First-principles data

crystal, space group, system, functional, wavenumber of the lowest-lying optical phonon at the Brillouin zone centre (negative if imaginary) [cm⁻¹]
rhombohedral CdPb4STe4, R-3m, +1% uniaxial strain parallel to [1-100], GGA-PBEsol, 31.65
tetragonal IrNdSi3, I4mm, -, GGA-PBEsol, 112.8